{"formula": "Au4 Ca1 Cd2", "sg": "#139", "case": "(100) surface plane, 7.1-Å-thick slab", "xc": "PBEsol", "electron work function [eV]": 4.48}
{"formula": "Pd1 V2", "sg": "#129", "case": "(100) surface plane, 4.4-Å-thick slab", "xc": "r²SCAN+D3(BJ)", "electron work function [eV]": 4.05}